Simulation summary

compound & symmetry & system & functional & density of states within about 0.2 eV of the Fermi level [states/eV per atom] & energy relative to the unstrained cell [meV/atom] & mean in-plane stress, positive in tension [GPa] \\
\hline
BaIrNiCu & R3m, No. 160 & +0.8% equibiaxial strain in (0001) & r2SCAN+rVV10 & 0.534 & 2.484 & 2.369 \\